First-principles data

Compound, Space group, Case, Functional, Result
Y6GaAl2, Immm, "(011) surface, ending in half a plane of Ga over YAl", r²SCAN, surface energy 1.09 J/m²
kesterite-type CZTSe, -, "Li on the Zn site, at the allowed chemical potentials that minimize its formation energy", r²SCAN with HSE06 band edges, formation energy with Fermi level in mid gap 0.31 eV